Relaxed structures from a DFT study of these cases:
- the reaction Ti(acnac)* + Hacnac(g) → Ti(acnac)2* + H* (on O) (acnac = 4-iminopent-2-en-2-olate) at a top Ti atom (originally bonded to 5 O) on bare rutile TiO2(110)
- a top Ti atom (originally bonded to 5 O) carrying 1 acnac (the surface has 1 H on its O atoms; acnac = 4-iminopent-2-en-2-olate) on bare rutile TiO2(110)
- a top Ti atom (originally bonded to 5 O) carrying 2 acnac (the surface has 2 H on its O atoms; acnac = 4-iminopent-2-en-2-olate) on bare rutile TiO2(110)

They can include metastable forms and reference structures, such as a clean host or a free molecule. Learned potentials proposed many of the starting structures, and made any amorphous part.

A slab (C10H30N2O80Ti36), relaxed in r2SCAN+rVV10 with the first 54 atoms held:
158
Lattice="10.9719 0 0 3.3121 10.4601 0 0 0 30" pbc="T T F"
H 0.693 0.504 6
H 3.074 2.247 6
H 5.455 3.991 6
H 7.835 5.734 6
H 10.216 7.477 6
H 12.597 9.221 6
H 6.201 1.511 6.433
O 2.484 1.582 6.391
O 4.865 3.325 6.391
H 8.581 3.255 6.433
H 10.962 4.998 6.433
O 7.245 5.068 6.391
H 2.371 6.741 6.433
O 9.626 6.812 6.391
H 4.751 8.485 6.433
O 12.007 8.555 6.391
H 7.132 10.228 6.433
O 3.415 10.299 6.391
O 6.676 0.872 7.001
O 9.057 2.615 7.001
O 11.438 4.358 7.001
O 2.846 6.102 7.001
O 5.227 7.845 7.001
O 7.608 9.588 7.001
Ti 0 0 8.27
Ti 5.486 0 8.27
O 9.032 0.152 8.27
O 4.321 1.591 8.27
Ti 2.381 1.743 8.27
Ti 7.867 1.743 8.27
O 11.413 1.895 8.27
O 6.701 3.335 8.27
Ti 4.761 3.487 8.27
Ti 10.247 3.487 8.27
O 2.821 3.639 8.27
O 9.082 5.078 8.27
Ti 1.656 5.23 8.27
Ti 7.142 5.23 8.27
O 5.202 5.382 8.27
O 11.463 6.821 8.27
Ti 4.037 6.973 8.27
Ti 9.523 6.973 8.27
O 7.583 7.125 8.27
O 2.871 8.565 8.27
Ti 6.417 8.717 8.27
Ti 11.903 8.717 8.27
O 9.963 8.869 8.27
O 5.252 10.308 8.27
O 6.676 0.872 9.538
O 9.057 2.615 9.538
O 11.438 4.358 9.538
O 2.846 6.102 9.538
O 5.227 7.845 9.538
O 7.608 9.588 9.538
O 2.404 1.734 10.304
O 4.774 3.469 10.302
O 7.14 5.198 10.291
O 9.547 6.959 10.283
O 11.947 8.719 10.29
O 3.34 10.456 10.298
Ti 8.317 6.072 11.422
Ti 10.775 7.838 11.424
O 8.64 0.706 11.542
O 11.003 2.457 11.544
O 2.424 4.208 11.542
Ti 5.893 4.273 11.482
O 9.5 4.515 11.544
O 4.804 5.936 11.541
O 11.889 6.265 11.545
O 7.192 7.665 11.505
O 9.573 9.412 11.517
Ti 13.198 9.644 11.475
O 5.687 9.723 11.545
Ti 1.282 0.909 11.62
Ti 6.697 0.856 11.613
O 4.758 1.004 11.556
Ti 3.522 2.551 11.623
Ti 9.077 2.606 11.64
O 7.12 2.758 11.558
Ti 11.447 4.339 11.632
Ti 2.871 6.073 11.613
Ti 5.229 7.838 11.592
O 3.306 7.997 11.557
Ti 7.636 9.574 11.564
O 2.393 1.739 12.808
O 7.155 5.232 12.812
O 9.529 6.975 12.814
O 11.913 8.716 12.811
O 4.772 3.477 12.896
O 3.337 10.452 12.887
O 6.705 0.845 13.513
O 9.074 2.607 13.524
O 11.448 4.362 13.506
O 2.868 6.082 13.524
O 5.276 7.832 13.517
O 7.637 9.526 13.492
Ti 7.126 5.21 14.59
Ti 9.517 6.985 14.588
Ti 11.961 8.713 14.586
Ti 6.455 8.718 14.695
Ti 0.085 0.011 14.792
Ti 4.724 3.376 14.802
Ti 5.618 0.045 14.896
O 4.277 1.531 14.914
O 6.702 3.364 14.917
Ti 10.256 3.488 14.945
O 9.043 5.129 14.929
Ti 12.574 5.214 14.928
O 5.244 5.374 14.943
Ti 3.97 6.841 14.932
O 11.442 6.868 14.919
O 7.591 7.098 14.925
O 2.872 8.55 14.891
O 10.019 8.837 14.922
O 9.093 0.11 14.952
Ti 7.936 1.76 14.961
O 11.501 1.889 14.958
O 2.796 3.545 15.009
O 5.34 10.332 14.967
Ti 2.373 1.751 15.609
O 11.352 4.473 16.028
O 6.699 0.883 16.054
O 9.076 2.625 16.066
O 2.834 6.068 16.062
O 5.206 7.887 16.133
O 7.723 9.464 16.054
H 4.7 8.561 16.612
H 7.274 10.115 16.672
O 4.606 3.218 16.834
O 0.321 0.006 16.853
N 1.629 2.713 17.346
N 3.099 0.728 17.411
H 2.145 3.588 17.388
H 11.877 10.225 17.497
H 2.296 0.123 17.591
H 7.283 3.348 17.589
C 10.553 0.412 17.843
C 5.236 2.897 17.889
H 6.285 4.746 18.011
H 12.959 8.95 18.082
C 6.461 3.69 18.228
C 12.694 10.004 18.194
C 11.724 2.624 18.301
C 3.767 0.956 18.542
C 10.799 1.565 18.551
C 4.805 1.873 18.741
H 10.678 4.344 18.968
H 1.459 4.492 19.126
C 11.592 3.804 19.229
H 12.329 10.191 19.203
H 6.76 3.566 19.268
H 10.123 1.752 19.377
H 6.673 9.504 19.426
C 3.368 0.098 19.713
H 5.337 1.785 19.679
H 2.348 0.363 20.011
H 11.507 3.484 20.268
H 4.028 0.231 20.567

A slab (C10H30N2O80Ti36), relaxed in r2SCAN+rVV10 with the first 54 atoms held:
158
Lattice="10.9719 0 0 3.3121 10.4601 0 0 0 30" pbc="T T F"
H 0.693 0.504 6
H 3.074 2.247 6
H 5.455 3.991 6
H 7.835 5.734 6
H 10.216 7.477 6
H 12.597 9.221 6
H 6.201 1.511 6.433
O 2.484 1.582 6.391
O 4.865 3.325 6.391
H 8.581 3.255 6.433
H 10.962 4.998 6.433
O 7.245 5.068 6.391
H 2.371 6.741 6.433
O 9.626 6.812 6.391
H 4.751 8.485 6.433
O 12.007 8.555 6.391
H 7.132 10.228 6.433
O 3.415 10.299 6.391
O 6.676 0.872 7.001
O 9.057 2.615 7.001
O 11.438 4.358 7.001
O 2.846 6.102 7.001
O 5.227 7.845 7.001
O 7.608 9.588 7.001
Ti 0 0 8.27
Ti 5.486 0 8.27
O 9.032 0.152 8.27
O 4.321 1.591 8.27
Ti 2.381 1.743 8.27
Ti 7.867 1.743 8.27
O 11.413 1.895 8.27
O 6.701 3.335 8.27
Ti 4.761 3.487 8.27
Ti 10.247 3.487 8.27
O 2.821 3.639 8.27
O 9.082 5.078 8.27
Ti 1.656 5.23 8.27
Ti 7.142 5.23 8.27
O 5.202 5.382 8.27
O 11.463 6.821 8.27
Ti 4.037 6.973 8.27
Ti 9.523 6.973 8.27
O 7.583 7.125 8.27
O 2.871 8.565 8.27
Ti 6.417 8.717 8.27
Ti 11.903 8.717 8.27
O 9.963 8.869 8.27
O 5.252 10.308 8.27
O 6.676 0.872 9.538
O 9.057 2.615 9.538
O 11.438 4.358 9.538
O 2.846 6.102 9.538
O 5.227 7.845 9.538
O 7.608 9.588 9.538
O 2.396 1.692 10.289
O 4.797 3.457 10.28
O 7.165 5.2 10.294
O 9.554 6.946 10.289
O 11.957 8.707 10.283
O 3.361 10.435 10.302
Ti 5.943 4.263 11.438
Ti 10.81 7.833 11.422
O 8.645 0.711 11.501
Ti 3.515 2.499 11.541
O 11.006 2.453 11.523
Ti 9.112 2.554 11.537
O 2.419 4.191 11.494
O 4.803 5.908 11.506
Ti 8.379 6.04 11.454
O 7.21 7.665 11.519
O 9.583 9.411 11.509
Ti 13.247 9.613 11.496
Ti 6.704 0.829 11.604
O 4.776 1 11.567
O 7.137 2.759 11.568
Ti 11.496 4.326 11.584
O 9.5 4.501 11.558
Ti 2.907 6.064 11.611
O 11.892 6.247 11.555
O 3.31 7.972 11.597
Ti 7.649 9.541 11.616
O 5.695 9.701 11.615
Ti 1.291 0.85 11.703
Ti 5.283 7.791 11.669
O 2.412 1.764 12.788
O 4.751 3.486 12.842
O 7.146 5.235 12.829
O 9.537 6.983 12.827
O 11.899 8.721 12.797
O 10.944 0.033 12.877
O 6.774 0.822 13.519
O 9.109 2.562 13.535
O 11.47 4.327 13.497
O 2.901 5.978 13.528
O 5.313 7.678 13.525
O 7.701 9.524 13.529
Ti 4.729 3.391 14.647
Ti 7.141 5.202 14.613
Ti 9.543 6.999 14.609
Ti 11.99 8.757 14.581
Ti 7.885 1.728 14.764
Ti 10.296 3.555 14.76
O 5.2 10.083 14.75
Ti 0.188 0.023 14.889
O 6.765 3.314 14.901
O 9.111 5.065 14.915
Ti 1.748 5.361 14.917
O 11.47 6.82 14.932
O 2.865 8.518 14.853
Ti 8.726 10.403 14.91
O 9.013 0.094 14.95
O 4.68 1.639 15.041
O 5.287 5.27 15.044
Ti 4.128 6.964 14.988
O 7.669 7.025 14.997
Ti 6.422 8.697 14.963
O 10.047 8.802 15.015
O 11.419 1.945 15.14
O 2.905 3.604 15.276
O 11.504 4.309 16.043
O 9.06 2.624 16.123
O 2.864 6.148 16.088
O 5.273 7.782 16.097
O 7.632 9.553 16.058
O 6.792 0.788 16.195
Ti 1.644 2.764 16.436
H 7.344 0.115 16.606
H 9.593 2.103 16.741
O 3.408 10.371 16.826
H 3.693 1.403 16.861
N 2.739 1.195 17.169
H 3.265 4.641 17.536
H 2.76 7.924 17.719
N 2.613 3.958 17.915
C 3.756 9.788 17.913
O 11.392 2.437 17.957
C 2.746 0.309 18.137
H 4.876 0.543 18.382
C 2.789 8.762 18.424
H 12.756 9.192 18.46
C 4.936 10.034 18.591
C 4.045 0 18.83
H 7.568 9.391 18.781
C 11.399 2.639 19.229
C 2.404 4.096 19.192
H 3.909 5.629 19.345
H 3.059 8.388 19.411
H 9.313 2.358 19.512
H 5.103 9.431 19.475
H 3.959 0.279 19.885
H 10.3 0.943 19.868
C 1.391 3.379 19.879
C 10.249 2.03 19.969
C 3.234 5.065 19.987
H 2.591 5.76 20.53
H 3.824 4.524 20.731
H 1.302 3.516 20.948
H 10.252 2.294 21.025

A slab (C10H30N2O80Ti36), relaxed in r2SCAN+rVV10 with the first 54 atoms held:
158
Lattice="10.9719 0 0 3.3121 10.4601 0 0 0 30" pbc="T T F"
H 0.693 0.504 6
H 3.074 2.247 6
H 5.455 3.991 6
H 7.835 5.734 6
H 10.216 7.477 6
H 12.597 9.221 6
H 6.201 1.511 6.433
O 2.484 1.582 6.391
O 4.865 3.325 6.391
H 8.581 3.255 6.433
H 10.962 4.998 6.433
O 7.245 5.068 6.391
H 2.371 6.741 6.433
O 9.626 6.812 6.391
H 4.751 8.485 6.433
O 12.007 8.555 6.391
H 7.132 10.228 6.433
O 3.415 10.299 6.391
O 6.676 0.872 7.001
O 9.057 2.615 7.001
O 11.438 4.358 7.001
O 2.846 6.102 7.001
O 5.227 7.845 7.001
O 7.608 9.588 7.001
Ti 0 0 8.27
Ti 5.486 0 8.27
O 9.032 0.152 8.27
O 4.321 1.591 8.27
Ti 2.381 1.743 8.27
Ti 7.867 1.743 8.27
O 11.413 1.895 8.27
O 6.701 3.335 8.27
Ti 4.761 3.487 8.27
Ti 10.247 3.487 8.27
O 2.821 3.639 8.27
O 9.082 5.078 8.27
Ti 1.656 5.23 8.27
Ti 7.142 5.23 8.27
O 5.202 5.382 8.27
O 11.463 6.821 8.27
Ti 4.037 6.973 8.27
Ti 9.523 6.973 8.27
O 7.583 7.125 8.27
O 2.871 8.565 8.27
Ti 6.417 8.717 8.27
Ti 11.903 8.717 8.27
O 9.963 8.869 8.27
O 5.252 10.308 8.27
O 6.676 0.872 9.538
O 9.057 2.615 9.538
O 11.438 4.358 9.538
O 2.846 6.102 9.538
O 5.227 7.845 9.538
O 7.608 9.588 9.538
O 2.41 1.738 10.304
O 4.769 3.472 10.304
O 7.137 5.201 10.29
O 9.543 6.966 10.285
O 11.944 8.721 10.293
O 3.337 10.457 10.298
Ti 8.324 6.053 11.416
Ti 10.757 7.853 11.431
Ti 6.68 0.873 11.542
O 11.007 2.46 11.54
Ti 5.872 4.285 11.49
O 9.5 4.519 11.536
O 4.799 5.935 11.549
O 11.88 6.262 11.54
O 7.187 7.665 11.526
O 9.586 9.42 11.526
Ti 13.19 9.639 11.469
O 8.633 0.704 11.55
Ti 1.297 0.913 11.591
O 4.767 1.013 11.557
O 7.12 2.755 11.553
O 2.414 4.208 11.551
Ti 11.461 4.339 11.562
Ti 5.241 7.833 11.585
O 3.302 8.002 11.556
O 5.683 9.721 11.552
Ti 3.531 2.561 11.654
Ti 9.074 2.596 11.67
Ti 2.856 6.097 11.657
Ti 7.627 9.563 11.652
O 2.393 1.729 12.808
O 7.159 5.229 12.809
O 9.535 6.973 12.816
O 11.919 8.713 12.821
O 0.02 0.001 12.889
O 4.779 3.473 12.899
O 6.685 0.859 13.529
O 9.067 2.616 13.526
O 11.431 4.366 13.496
O 2.85 6.104 13.53
O 5.244 7.835 13.516
O 7.656 9.552 13.506
Ti 7.136 5.2 14.584
Ti 9.516 6.987 14.59
Ti 11.946 8.732 14.596
Ti 0.058 0.055 14.755
Ti 4.67 3.45 14.848
Ti 10.333 3.572 14.813
Ti 5.536 0.001 14.856
O 9.068 0.138 14.94
Ti 7.784 1.724 14.9
O 6.755 3.356 14.913
O 2.791 3.565 14.914
O 9.052 5.097 14.926
O 5.239 5.338 14.931
O 11.449 6.885 14.936
O 7.616 7.076 14.919
O 2.858 8.597 14.943
Ti 6.334 8.653 14.861
O 9.999 8.837 14.926
O 4.247 1.538 15.012
O 11.486 1.918 14.985
Ti 1.669 5.259 14.957
Ti 4.028 6.949 14.972
O 5.322 10.354 14.958
Ti 2.388 1.723 15.626
O 6.665 0.861 16.033
O 11.354 4.47 16
O 5.234 7.843 16.049
O 2.854 6.092 16.075
O 7.697 9.438 16.084
O 9.106 2.573 16.159
H 9.575 1.876 16.639
H 7.216 10.058 16.705
O 4.624 3.358 16.825
O 0.315 0.234 16.875
N 1.723 2.817 17.342
N 3.187 0.81 17.423
H 11.698 2.632 17.354
H 4.044 1.346 17.573
H 5.721 5.798 17.567
H 2.737 8.129 17.56
C 4.494 4.1 17.875
C 3.761 9.95 17.901
H 12.654 9.471 18.017
H 6.599 4.355 18.098
C 5.684 4.934 18.241
C 13.618 8.999 18.22
C 2.055 3.605 18.324
C 2.766 0.246 18.552
C 3.339 4.147 18.622
C 4.876 10.013 18.746
H 11.589 5.069 18.851
H 11.053 3.421 19.185
C 11.913 4.09 19.217
H 5.629 5.304 19.263
H 13.654 8.649 19.25
H 4.717 0.005 19.411
H 3.372 4.788 19.494
C 3.718 0.328 19.715
H 4.803 9.451 19.667
H 3.796 1.373 20.03
H 12.246 4.207 20.248
H 6.702 10.19 20.562

A slab (C10H30N2O80Ti36), relaxed in r2SCAN+rVV10 with the first 54 atoms held:
158
Lattice="10.9719 0 0 3.3121 10.4601 0 0 0 30" pbc="T T F"
H 0.693 0.504 6
H 3.074 2.247 6
H 5.455 3.991 6
H 7.835 5.734 6
H 10.216 7.477 6
H 12.597 9.221 6
H 6.201 1.511 6.433
O 2.484 1.582 6.391
O 4.865 3.325 6.391
H 8.581 3.255 6.433
H 10.962 4.998 6.433
O 7.245 5.068 6.391
H 2.371 6.741 6.433
O 9.626 6.812 6.391
H 4.751 8.485 6.433
O 12.007 8.555 6.391
H 7.132 10.228 6.433
O 3.415 10.299 6.391
O 6.676 0.872 7.001
O 9.057 2.615 7.001
O 11.438 4.358 7.001
O 2.846 6.102 7.001
O 5.227 7.845 7.001
O 7.608 9.588 7.001
Ti 0 0 8.27
Ti 5.486 0 8.27
O 9.032 0.152 8.27
O 4.321 1.591 8.27
Ti 2.381 1.743 8.27
Ti 7.867 1.743 8.27
O 11.413 1.895 8.27
O 6.701 3.335 8.27
Ti 4.761 3.487 8.27
Ti 10.247 3.487 8.27
O 2.821 3.639 8.27
O 9.082 5.078 8.27
Ti 1.656 5.23 8.27
Ti 7.142 5.23 8.27
O 5.202 5.382 8.27
O 11.463 6.821 8.27
Ti 4.037 6.973 8.27
Ti 9.523 6.973 8.27
O 7.583 7.125 8.27
O 2.871 8.565 8.27
Ti 6.417 8.717 8.27
Ti 11.903 8.717 8.27
O 9.963 8.869 8.27
O 5.252 10.308 8.27
O 6.676 0.872 9.538
O 9.057 2.615 9.538
O 11.438 4.358 9.538
O 2.846 6.102 9.538
O 5.227 7.845 9.538
O 7.608 9.588 9.538
O 2.409 1.736 10.305
O 4.772 3.472 10.303
O 7.137 5.199 10.29
O 9.544 6.966 10.281
O 11.947 8.722 10.291
O 3.337 10.456 10.298
Ti 8.33 6.042 11.413
Ti 10.768 7.846 11.418
O 8.63 0.702 11.548
Ti 6.689 0.863 11.531
O 11.008 2.46 11.54
Ti 5.875 4.276 11.495
O 9.498 4.518 11.536
O 4.8 5.935 11.55
O 11.881 6.261 11.539
O 7.187 7.667 11.523
O 9.583 9.419 11.525
Ti 13.205 9.637 11.481
Ti 1.295 0.907 11.603
O 4.768 1.011 11.556
Ti 3.536 2.55 11.649
O 7.12 2.753 11.557
O 2.416 4.207 11.552
Ti 11.47 4.334 11.56
Ti 5.25 7.828 11.579
O 3.305 8.001 11.561
O 5.682 9.717 11.555
Ti 9.076 2.592 11.673
Ti 2.864 6.094 11.666
Ti 7.63 9.56 11.651
O 2.399 1.724 12.809
O 7.156 5.243 12.814
O 9.531 6.975 12.805
O 11.912 8.709 12.819
O 0.016 0 12.887
O 4.784 3.471 12.896
O 6.686 0.852 13.53
O 9.069 2.61 13.525
O 11.435 4.368 13.492
O 2.856 6.103 13.534
O 5.258 7.827 13.526
O 7.645 9.559 13.512
Ti 7.134 5.219 14.589
Ti 9.539 6.961 14.573
Ti 11.93 8.734 14.593
Ti 5.525 0.044 14.822
Ti 0.027 0.076 14.784
Ti 10.341 3.568 14.804
O 9.053 0.132 14.909
Ti 7.785 1.74 14.917
O 11.502 1.921 14.945
O 6.768 3.363 14.918
Ti 4.669 3.475 14.851
O 2.799 3.567 14.901
O 9.059 5.083 14.911
O 5.236 5.329 14.935
O 11.456 6.871 14.925
Ti 6.307 8.675 14.857
O 4.245 1.518 14.992
Ti 1.678 5.246 14.96
Ti 4.01 6.97 14.988
O 7.64 7.071 14.97
O 2.853 8.594 14.952
O 9.998 8.819 14.955
O 5.314 10.336 14.956
Ti 2.394 1.708 15.618
O 6.669 0.859 16.031
O 11.359 4.459 15.999
O 2.853 6.086 16.083
O 5.248 7.821 16.054
O 7.722 9.436 16.104
O 9.127 2.549 16.158
H 9.608 1.85 16.629
H 8.217 8.746 16.554
O 0.183 0.303 16.835
O 4.613 3.326 16.809
N 1.723 2.796 17.326
N 3.1 0.764 17.362
H 4.078 1.038 17.412
H 11.705 2.577 17.351
H 13.38 8.272 17.531
H 5.748 5.72 17.591
C 4.496 4.041 17.88
C 3.626 9.976 17.858
H 6.605 4.257 18.107
H 12.486 9.706 18.061
C 13.406 9.134 18.207
C 2.06 3.547 18.333
C 5.7 4.849 18.257
C 2.745 0.014 18.361
C 3.346 4.085 18.632
C 4.779 9.893 18.603
H 11.022 3.406 19.116
H 11.713 5.033 19.089
H 4.752 0.143 19.152
H 13.452 8.76 19.228
C 11.936 3.979 19.273
H 5.651 5.209 19.283
H 7.267 9.032 19.372
C 7.115 10.115 19.372
H 3.387 4.701 19.521
H 4.737 9.235 19.463
H 1.277 3.881 20.313
H 6.795 10.395 20.378

A slab (C10H30N2O80Ti36), relaxed in r2SCAN+rVV10 with the first 54 atoms held:
158
Lattice="10.9719 0 0 3.3121 10.4601 0 0 0 30" pbc="T T F"
H 0.693 0.504 6
H 3.074 2.247 6
H 5.455 3.991 6
H 7.835 5.734 6
H 10.216 7.477 6
H 12.597 9.221 6
H 6.201 1.511 6.433
O 2.484 1.582 6.391
O 4.865 3.325 6.391
H 8.581 3.255 6.433
H 10.962 4.998 6.433
O 7.245 5.068 6.391
H 2.371 6.741 6.433
O 9.626 6.812 6.391
H 4.751 8.485 6.433
O 12.007 8.555 6.391
H 7.132 10.228 6.433
O 3.415 10.299 6.391
O 6.676 0.872 7.001
O 9.057 2.615 7.001
O 11.438 4.358 7.001
O 2.846 6.102 7.001
O 5.227 7.845 7.001
O 7.608 9.588 7.001
Ti 0 0 8.27
Ti 5.486 0 8.27
O 9.032 0.152 8.27
O 4.321 1.591 8.27
Ti 2.381 1.743 8.27
Ti 7.867 1.743 8.27
O 11.413 1.895 8.27
O 6.701 3.335 8.27
Ti 4.761 3.487 8.27
Ti 10.247 3.487 8.27
O 2.821 3.639 8.27
O 9.082 5.078 8.27
Ti 1.656 5.23 8.27
Ti 7.142 5.23 8.27
O 5.202 5.382 8.27
O 11.463 6.821 8.27
Ti 4.037 6.973 8.27
Ti 9.523 6.973 8.27
O 7.583 7.125 8.27
O 2.871 8.565 8.27
Ti 6.417 8.717 8.27
Ti 11.903 8.717 8.27
O 9.963 8.869 8.27
O 5.252 10.308 8.27
O 6.676 0.872 9.538
O 9.057 2.615 9.538
O 11.438 4.358 9.538
O 2.846 6.102 9.538
O 5.227 7.845 9.538
O 7.608 9.588 9.538
O 2.405 1.73 10.291
O 4.774 3.472 10.289
O 7.163 5.226 10.297
O 9.537 6.969 10.309
O 11.914 8.702 10.291
O 3.346 10.451 10.279
Ti 5.916 4.329 11.416
Ti 13.169 9.594 11.396
O 8.642 0.707 11.527
O 7.12 2.763 11.536
O 2.427 4.204 11.532
Ti 11.462 4.386 11.547
O 4.793 5.922 11.549
Ti 8.34 6.093 11.479
O 11.878 6.257 11.545
Ti 10.718 7.873 11.481
Ti 1.269 0.94 11.582
O 4.767 1.018 11.582
Ti 3.53 2.548 11.586
O 11.001 2.452 11.55
Ti 9.054 2.594 11.569
O 9.508 4.525 11.554
O 7.196 7.677 11.567
O 3.294 7.991 11.558
O 9.574 9.421 11.567
O 5.68 9.724 11.587
Ti 6.699 0.87 11.705
Ti 2.867 6.087 11.677
Ti 5.245 7.842 11.676
Ti 7.609 9.592 11.685
O 2.4 1.742 12.79
O 4.796 3.474 12.84
O 7.139 5.223 12.829
O 11.918 8.713 12.832
O 3.306 10.43 12.801
O 9.535 6.992 12.853
O 9.001 2.607 13.487
O 11.52 4.366 13.485
O 5.245 7.777 13.541
O 6.757 0.878 13.577
O 2.826 6.088 13.561
O 7.643 9.595 13.568
Ti 10.976 0.044 14.596
H 2.395 0.568 14.621
Ti 4.801 3.408 14.647
Ti 10.35 3.377 14.558
Ti 7.182 5.192 14.615
Ti 11.924 8.732 14.62
H 2.391 2.881 14.725
Ti 9.539 6.965 14.666
O 11.291 1.808 14.811
O 9.093 5.107 14.82
O 5.231 10.236 14.925
Ti 5.467 0.041 15.033
O 9.076 0.12 14.969
O 4.542 1.679 15.034
Ti 7.865 1.713 15.04
O 6.739 3.366 15.008
O 2.868 3.674 15.023
Ti 1.68 5.307 14.996
O 5.265 5.333 15.019
O 11.451 6.847 14.981
Ti 4.09 6.97 14.999
O 7.628 7.058 15.006
O 2.839 8.579 14.979
Ti 6.489 8.664 15.005
O 10.031 8.832 14.991
O 11.302 4.288 16.031
O 6.784 0.849 16.146
O 9.189 2.729 16.101
O 2.844 6.082 16.101
O 5.23 7.871 16.085
O 7.628 9.569 16.112
H 1.653 2.719 17.434
H 2.817 0.853 17.549
Ti 10.133 3.674 17.455
N 8.318 4.772 17.736
H 12.523 7.132 17.655
H 9.091 8.003 17.728
N 0.77 2.41 17.83
C 9.279 6.939 17.797
H 5.179 9.84 17.761
H 7.479 4.224 17.91
H 6.005 6.073 17.851
C 8.162 6.057 17.898
H 6.753 7.671 17.982
H 11.389 8.473 18.019
C 10.55 6.5 18.123
C 2.063 0.372 18.172
C 0.798 1.168 18.248
C 6.837 6.63 18.284
C 11.686 7.456 18.28
O 10.81 5.256 18.375
C 10.618 0.545 18.79
O 9.336 2.507 18.796
H 7.464 0.583 18.945
C 9.465 1.246 19.063
H 13.989 9.96 19.062
H 2.468 0.234 19.179
H 12.034 7.436 19.316
H 6.759 6.584 19.375
C 8.268 0.609 19.688
H 11.786 10.058 20.03
H 7.92 1.219 20.523

A slab (C10H30N2O80Ti36), relaxed in r2SCAN+rVV10 with the first 54 atoms held:
158
Lattice="10.9719 0 0 3.3121 10.4601 0 0 0 30" pbc="T T F"
H 0.693 0.504 6
H 3.074 2.247 6
H 5.455 3.991 6
H 7.835 5.734 6
H 10.216 7.477 6
H 12.597 9.221 6
H 6.201 1.511 6.433
O 2.484 1.582 6.391
O 4.865 3.325 6.391
H 8.581 3.255 6.433
H 10.962 4.998 6.433
O 7.245 5.068 6.391
H 2.371 6.741 6.433
O 9.626 6.812 6.391
H 4.751 8.485 6.433
O 12.007 8.555 6.391
H 7.132 10.228 6.433
O 3.415 10.299 6.391
O 6.676 0.872 7.001
O 9.057 2.615 7.001
O 11.438 4.358 7.001
O 2.846 6.102 7.001
O 5.227 7.845 7.001
O 7.608 9.588 7.001
Ti 0 0 8.27
Ti 5.486 0 8.27
O 9.032 0.152 8.27
O 4.321 1.591 8.27
Ti 2.381 1.743 8.27
Ti 7.867 1.743 8.27
O 11.413 1.895 8.27
O 6.701 3.335 8.27
Ti 4.761 3.487 8.27
Ti 10.247 3.487 8.27
O 2.821 3.639 8.27
O 9.082 5.078 8.27
Ti 1.656 5.23 8.27
Ti 7.142 5.23 8.27
O 5.202 5.382 8.27
O 11.463 6.821 8.27
Ti 4.037 6.973 8.27
Ti 9.523 6.973 8.27
O 7.583 7.125 8.27
O 2.871 8.565 8.27
Ti 6.417 8.717 8.27
Ti 11.903 8.717 8.27
O 9.963 8.869 8.27
O 5.252 10.308 8.27
O 6.676 0.872 9.538
O 9.057 2.615 9.538
O 11.438 4.358 9.538
O 2.846 6.102 9.538
O 5.227 7.845 9.538
O 7.608 9.588 9.538
O 2.388 1.721 10.301
O 4.765 3.469 10.283
O 7.159 5.223 10.293
O 9.54 6.967 10.297
O 11.939 8.723 10.296
O 3.346 10.45 10.306
Ti 5.899 4.328 11.412
Ti 10.739 7.894 11.437
O 8.638 0.709 11.538
O 11.006 2.464 11.547
O 7.125 2.767 11.528
O 2.417 4.2 11.547
Ti 11.461 4.387 11.52
O 9.502 4.528 11.544
O 4.79 5.915 11.547
Ti 8.341 6.089 11.458
O 11.882 6.258 11.528
Ti 13.2 9.615 11.469
Ti 1.235 0.931 11.636
O 4.758 1.013 11.568
Ti 3.511 2.531 11.566
Ti 9.047 2.586 11.556
O 7.198 7.675 11.557
O 3.3 7.994 11.581
O 9.579 9.419 11.555
O 5.678 9.72 11.607
Ti 6.688 0.872 11.689
Ti 2.857 6.09 11.697
Ti 5.247 7.836 11.69
Ti 7.602 9.583 11.68
O 2.401 1.739 12.813
O 4.806 3.458 12.819
O 7.143 5.236 12.832
O 9.539 6.982 12.834
O 11.918 8.683 12.831
O 10.959 0.011 12.874
O 9.012 2.625 13.476
O 11.464 4.418 13.479
O 5.257 7.744 13.547
O 6.726 0.881 13.554
O 2.823 6.092 13.567
O 7.657 9.581 13.56
H 2.404 0.519 14.338
Ti 10.201 3.596 14.536
Ti 4.822 3.379 14.62
Ti 7.115 5.233 14.613
Ti 9.529 7.025 14.616
Ti 11.95 8.711 14.614
Ti 10.978 0.095 14.771
H 2.422 2.871 14.755
O 5.262 10.249 14.802
O 9.027 0.099 14.899
O 9.075 5.109 14.919
Ti 5.445 0.029 15.009
O 4.532 1.673 15.036
Ti 7.838 1.693 15.018
O 11.19 1.884 14.962
O 6.75 3.376 14.973
O 2.906 3.686 14.968
O 5.254 5.326 15.011
Ti 12.622 5.262 15.032
O 11.418 6.822 15.02
Ti 4.054 6.957 14.995
O 7.641 7.065 15.02
O 2.831 8.561 14.98
Ti 6.454 8.671 15.029
O 10.02 8.822 14.976
O 11.437 4.129 16.008
O 6.764 0.831 16.129
O 9.147 2.645 16.097
O 2.836 6.071 16.114
O 5.217 7.864 16.089
O 7.619 9.578 16.109
O 11.046 0.34 16.898
Ti 10.764 2.403 17.02
H 2.45 3.015 17.243
H 2.976 8.259 17.397
N 1.841 2.248 17.513
H 4.473 0.65 17.918
C 3.945 10.102 17.87
C 2.459 1.274 18.125
H 11.17 4.797 18.096
H 4.301 2.381 18.277
N 10.552 4.026 18.322
C 3.234 8.859 18.268
C 1.781 0.069 18.475
C 3.905 1.388 18.489
O 9.691 1.623 18.495
H 7.248 0.618 18.726
H 13.271 9.162 18.751
H 8.61 6.278 18.879
H 3.826 8.258 18.955
C 9.528 4.37 19.059
C 8.69 2.095 19.157
H 5.577 9.859 19.173
C 8.535 3.437 19.428
H 10.302 6.353 19.386
H 4.041 1.164 19.549
C 9.373 5.796 19.499
C 7.699 1.073 19.614
H 7.682 3.773 20
H 8.211 0.284 20.168
H 6.919 1.509 20.235
H 9.037 5.858 20.534
